As measured, In2Te5 (phase not stated) has a formation enthalpy of -175.3 kJ/mol (298.15 K). PET-OMat-S (machine-learned potential) gives diindium pentatelluride (I4/m) a formation energy of -0.24 eV/atom.